DFT results

Q: What does PBEsol on r2SCAN+rVV10 geometries give for a free-standing (001) film of 6 cation layers cut from tetragonal (P42/nmc) ZrO2 (indexed on a 3.6 × 3.6 × 5.2 Å cell, with 1 × (3 O replaced by 2 N) on each face per 26 Å² cell) (remark: not checked against measurements; the bare film is only metastable; it may have no barrier to the lower form; only metastable)?
A: The substitution energy relative to the bare film per 3 O replaced with 2 N, with NH3 as reactant and H2O as product (negative if favourable) is 5.563 eV.

Task: estimate the r2SCAN on r2SCAN+rVV10 geometries result for a Pbcn HfO2 (111) slab in vacuum (5 cation layers) (planes indexed using lattice constants 4.9, 5.7, 5.2 Å, surface oxygen replaced by NH, 2 on each face of the 48 Å² cell) (remark: not checked against measurements; the bare film is only metastable; it may have no barrier to the lower form; only metastable).
Answer: E(products) − E(reactants) per O replaced by NH when the bare slab reacts with NH3 and liberates H2O 1.139 eV